- ZrCl4 adsorption complex on clean Pt(111), molecularly adsorbed at 0.94 per nm²: rev-vdW-DF2 shortest interfacial Zr-Pt bond, adsorbate Zr to substrate Pt 2.54 Å